First-principles data

famatinite Cu3SbS4 [I-42m], Hf substituting for Sb, 1 in 4 by MACE-MPA-0 (machine-learned potential) → ΔE$_{sub}$ -3.7 eV
TiIrO4, (110) film, about 9 Å thick ({100} on the underlying tetragonal axes), with Se for the outermost O by r²SCAN → workfunction 5.5 eV
InAg$_3$ [C2/m, No. 12], cadmium on the indium site, 1-in-8 replacement by HSE → ΔE$_{sub}$ 0.0 eV
InPd$_2$Ti$_2$, (100)-oriented film, roughly 11 angstroms thick, using the ordered phase's crystallographic axes by r²SCAN (remark: doubtful: the cells may be in different spin or electronic states, so their differences needn't come from the stated change) → electronic density of states near the Fermi level (within about 0.2 eV) 1.059 states/eV per atom
TiMo₅IrAg [No. 25] by r²SCAN → cell length a 5.001 Å, b-axis length 5.018 Å, unit-cell parameter c 4.979 Å
AlGaNiRu [Pmmm, No. 47], neutral nickel antisite on the aluminum site, 32-site supercell by r2SCAN+rVV10 → electronic density of states near the Fermi level (within about 0.4 eV) 0.325 states/eV per atom
Ba3CaRu2O9 [P63/mmc], Bi substituting for Ru, 1 in 4 by r²SCAN (remark: not the ground state) → total magnetic moment per cell 7 Bohr magnetons, maximum atom-resolved spin moment 1.643 Bohr magnetons
Al$_2$CuCo$_3$(110) surface [P4mm, No. 99], t$_{film}$ = 7.9 Å by HISS (remark: doubtful: it includes the strain energy of another functional's geometry) → surface energy γ 1.2 J/m²
CaTlI3 [P21/m], sheet, 2 layers by HSE → electron effective mass 1.10 m0
Ni$_3$AgY$_2$Ge$_4$ [C222, No. 21], silicon on the germanium site (site 2 of 3), 1-in-12 replacement by GGA-PBEsol → ΔE$_{sub}$ -0.4 eV
Ga$_4$Zn$_3$PtCa$_2$ [P$\bar{4}$m2, No. 115], strontium on the calcium site, 1-in-8 replacement by HSE (remark: doubtful) → electronic density of states near the Fermi level (within about 0.4 eV) 0.324 states/eV per atom
InGaAl2O6 [R-3], Ti substituting for In, 1 in 4 by LDA → total magnetic moment per cell 0.926 Bohr magnetons, maximum atom-resolved spin moment 0.774 Bohr magnetons
SnNi$_3$ [P6$_3$/mmc, No. 194], cobalt on the tin site, 1-in-6 replacement by HSE → electronic density of states near the Fermi level (within about 0.4 eV) 0.337 states/eV per atom, DOS spin polarization near E$_F$ -24.95 %, total magnetic moment per cell 11.17 Bohr magnetons, maximum atom-resolved spin moment 2.346 Bohr magnetons
cubic perovskite Rh$_3$ScB, neutral missing rhodium atom, 35-atom supercell, referenced to the pure elements by GGA-PBEsol → formation enthalpy 1.3 eV
RhNb(101) surface [P4/mmm, No. 123], t$_{film}$ = 9.1 Å by r2SCAN+D3(BJ) → surface energy γ 2.9 J/m²
VAg$_2$PO$_6$ [C2/m, No. 12] by GGA-PBEsol (remark: doubtful) → hole conductivity effective mass (directional harmonic mean) 2.832 m0